DFT results

Within GFN1-xTB (tight binding), 2H-aluminum phosphide is found to have a bulk modulus B of 68 GPa. In experiments on AlP (F-43m), the bulk modulus is 95 GPa. Within PET-OMat-S (machine-learned potential), Pb2CGe (Cm) is found to have a bulk modulus B of 40 GPa. YPb3 (Pm-3m, #221) was studied in PET-MAD-S 1.6 (machine-learned potential), where its bulk modulus B equals 52 GPa. InGa5N4As2 (Cm, #8) was studied in MACE-MPA-0 (machine-learned potential), where its bulk modulus B equals 78 GPa. Within LDA, silicon-III is found to have a bulk modulus B of 92 GPa. In experiments on it, the bulk modulus is 117 GPa (Si-III (bc8), pressure derivative fixed at 5, compression). CoPtPd (P3m1, #156) was studied in EAM (force field), where its bulk modulus B equals 239 GPa. Sn2CSi5 (Cmm2, #35) was studied in PET-OMAD-S (machine-learned potential), where its bulk modulus B equals 87 GPa. In2AlSb3 (C222_1, #20) was studied in PET-OMAD-S+D3(BJ) (machine-learned potential), where its bulk modulus B equals 49 GPa. LuScO2Br2 (P4mm, #99) was studied in SevenNet-l3i5+D3(BJ) (machine-learned potential), where its bulk modulus B equals 45 GPa. Within GGA-PBE, BaHgSe2 (R-3m) is found to have a bulk modulus B of 21 GPa. CsRbAu2 (Fm-3m, #225) was studied in GGA-PBE, where its bulk modulus B equals 11 GPa. Mg2CdZnO4 (P4mm, #99) was studied in SevenNet-l3i5 (machine-learned potential), where its bulk modulus B equals 129 GPa. IrPd3 (P-6m2) was studied in SevenNet-l3i5 (machine-learned potential), where its bulk modulus B equals 199 GPa. Within PET-MAD-S 1.6+D3(BJ) (machine-learned potential), TlGaSeTe (P-6m2, #187) is found to have a bulk modulus B of 28 GPa. Within MACE-MPA-0 (machine-learned potential), Ti5CN4 (C2/m) is found to have a bulk modulus B of 265 GPa. titanium (Fm-3m, #225) was studied in rev-vdW-DF2, where its bulk modulus B equals 113 GPa. In experiments on Ti (P63/mmc), the bulk modulus is 105.1 GPa (300 K).